Calculated properties

compound & system & theory & result \\
\hline
two-atom system of uncharged Li and Y in free space & lowest-lying state found, taken as positive with the positive pole at Y & scalar-relativistic r2SCAN & μ at 0.8 Å separation 3.31 D; μ at 0.9 Å separation 3.47 D; μ at 1 Å separation 3.39 D; μ at 1.1 Å separation 3.14 D; μ at 1.2 Å separation 2.77 D; μ at 1.3 Å separation 2.31 D \\
gaseous In(triaz) & triaz: 1,3-diisopropyltriazenido & PBE0-D3(BJ) & μ 0.22 D; orbital energy of the HOMO -5.70 eV; calculated E$_{gap}$ (HOMO-LUMO) 4.05 eV; ZPE 532.3 kJ mol⁻¹; standard absolute molar entropy, 298 K 483 J/(mol K); harmonic frequency of the strongest IR band 1426 cm-1 \\
two-atom system of uncharged Ru and I in free space & lowest-lying state found, taken as positive with the positive pole at I & scalar-relativistic r2SCAN & μ at 1.4 Å separation 0.18 D; μ at 1.5 Å separation -0.12 D; μ at 1.6 Å separation -1.05 D; μ at 1.8 Å separation -1.39 D; μ at 2 Å separation -1.83 D; μ at 2.2 Å separation -2.48 D \\
two-atom system of uncharged N and Zn in free space & lowest-lying state found, taken as positive with the positive pole at Zn & scalar-relativistic r2SCAN & μ at 0.125 Å separation -1.07 D; μ at 0.15 Å separation -0.59 D; μ at 0.2 Å separation -0.11 D; μ at 0.25 Å separation 0.46 D; μ at 0.3 Å separation 1.21 D; μ at 0.35 Å separation 2.11 D \\
gaseous AlMe2(NiPr2) & - & PBE0-D3(BJ) & μ 0.52 D; orbital energy of the HOMO -6.08 eV; calculated E$_{gap}$ (HOMO-LUMO) 5.72 eV; ZPE 699.9 kJ mol⁻¹; standard absolute molar entropy, 298 K 507 J/(mol K); harmonic frequency of the strongest IR band 1218 cm-1 \\
two-atom system of uncharged K and Te in free space & lowest-lying state found, taken as positive with the positive pole at Te & scalar-relativistic r2SCAN & μ at 2 Å separation -6.20 D; μ at 2.2 Å separation -7.16 D; μ at 2.4 Å separation -7.90 D; μ at 2.6 Å separation -8.69 D \\
gaseous [BEt3]2 & - & PBE0-D3(BJ) & μ 0.01 D; orbital energy of the HOMO -7.90 eV; calculated E$_{gap}$ (HOMO-LUMO) 7.64 eV; ZPE 1049.4 kJ mol⁻¹; standard absolute molar entropy, 298 K 641 J/(mol K); harmonic frequency of the strongest IR band 3110 cm-1 \\
an isolated pair of neutral Nb and Hf atoms & lowest electronic state found, positive if the Hf end is positive & scalar-relativistic r2SCAN & μ at 0.8 Å separation -0.14 D; μ at 0.9 Å separation -0.10 D; μ at 1 Å separation -0.41 D; μ at 1.1 Å separation -0.47 D; μ at 1.2 Å separation -0.37 D; μ at 1.3 Å separation -0.25 D \\
gaseous HfCl3(NHtBu) & name: (tert-butylamido)trichlorohafnium & ωB97M-V without VV10//ωB97X-D3(BJ) & dipole moment μ 3.50 D \\
gaseous Ge(O)Me2 & name: dimethyloxogermanium & ωB97M-V without VV10//ωB97X-D3(BJ) & dipole moment μ 5.17 D \\
gaseous AlH2 & - & PBE0-D3(BJ) & μ 0.42 D; orbital energy of the HOMO -5.61 eV; calculated E$_{gap}$ (HOMO-LUMO) 3.40 eV; ZPE 26.5 kJ mol⁻¹; standard absolute molar entropy, 298 K 214 J/(mol K); harmonic frequency of the strongest IR band 1857 cm-1 \\
gaseous InBr3(SMe2) & - & PBE0-D3(BJ) & μ 5.98 D; orbital energy of the HOMO -8.06 eV; calculated E$_{gap}$ (HOMO-LUMO) 6.06 eV; ZPE 209.7 kJ mol⁻¹; standard absolute molar entropy, 298 K 494 J/(mol K); harmonic frequency of the strongest IR band 270 cm-1 \\